Simulation summary

Crystal & Symmetry & Case & Theory & Remark & Total-energy difference E − E(ordered Fm$\bar{3}$m) [meV per atom] \\
\hline
Pb$_{2}$AlTaO$_{6}$ (lead aluminum tantalum oxide) & P4/mmm & P4/mmm order with 33% unlike pairs & PET-OMAD-S (machine-learned potential) & - & 12.39 \\
Sr$_{2}$HfNiO$_{6}$ (strontium hafnium nickel oxide) & P4/mmm & P4/mmm order with 33% unlike pairs & PBEsol+SOC & doubtful: it includes the strain energy of another functional's geometry & 62.55 \\